Crystal; Symmetry; System; Functional; Remark; Formation energy from the elements [eV per atom]; experiment
ordered InP0.125As0.875; I-42m; -; GGA-PBEsol; -; -0.2; -
SrAg2Ge2; I4/mmm; -; optB88-vdW; -; -0.3; -
NbTa5IrPt; Pmm2; -; r²SCAN; -; -0.5; -
KGaGeO4; P63; -; LDA; -; -2.1; -
Ba3Co4Pt4; Cmcm; -; GGA-PBE; -; -0.2; -
Zn8S5Se3; P3m1; -; GGA-PBEsol; -; -0.8; -
Fe3Co4Ni2Ge3; P-3m1; -; PET-OMat-S (machine-learned potential); -; -0.1; -
ordered Al0.5Ga0.5As; Cm; -; GGA-PBE; doubtful: it includes the strain energy of another functional's geometry; -0.4; -
GaAl2Sb3; Imm2; -; PET-OMAD-S (machine-learned potential); -; -0.1; -
LuCu4Al8; I4/mmm; -; rSCAN; doubtful: it includes the strain energy of another functional's geometry; -0.3; -
GePtS2Se2; P2/m; -; rVV10; -; -0.4; -
ordered Ga0.625Al0.375N; Cm; Cm configuration, 50% heteroatomic pairs; PET-MAD-S 1.6 (machine-learned potential); -; -1.0; -
Sc2Y2AlN5; R3m; -; GGA-PBEsol; -; -1.7; -
Ca2BiNbO6; I4/m; -; SevenNet-l3i5 (machine-learned potential); -; -2.3; -
NaAgI2O6; Pc; -; MACE-MPA-0 (machine-learned potential); doubtful: it relaxed to a cell whose proportions differ from the given one's by over 8%; -0.8; -
CaMnGa3; P4/mmm; -; GGA-PBE; -; -0.3; -
Ge5C3; P-43m; -; GGA-PBEsol; -; 0.6; -
PdSe2; P63/mmc; -; PET-OMat-S (machine-learned potential); doubtful: it includes the strain energy of another functional's geometry; 0.0; -
HgCd5Te6; Cm; -; GGA-PBEsol; -; -0.3; -
sodium bisulfide (NaSH); Pbcm; -; r²SCAN; doubtful: it includes the strain energy of another functional's geometry; -0.8; NaSH (II, R-3m): formation enthalpy = -56.5 kcal/mol
ordered Ta0.5Nb0.5Sb; C2; -; GGA-PBE; -; -0.1; -
GeSSe; -; sheet; GGA-PBE; -; -0.1; -
KCuF2; P4/mmm; -; SevenNet-l3i5 (machine-learned potential); -; -1.7; -
Li2AgVF6; P21/c; -; PBE+U; -; -2.8; -